Compound & Space group & Theory & Remark & E_mix (ref. MnFeAs and MnRuAs, both P-62m) [meV per atom] \\
\hline
Mn3Fe2RuAs3 & Amm2 & LDA & doubtful: it includes the strain energy of another functional's geometry & 5.055 \\